r2SCAN+rVV10 run on clean amorphous Al2O3 surface, surface Al atom (bonded to 3 O, and to S of the adsorbate; 0.2 Å below the adsorbate-free surface's top heavy atom) beside intact adsorbed H2S, 0.90 nm⁻² coverage (remark: one small patch, and a learned potential made the glass; at best metastable, as a reacted form is lower) finished: Al-O bond length (min) = 1.69 Å, longest Al–O bond = 1.80 Å, distance from surface Al to the bonded S atom of the adsorbate = 2.48 Å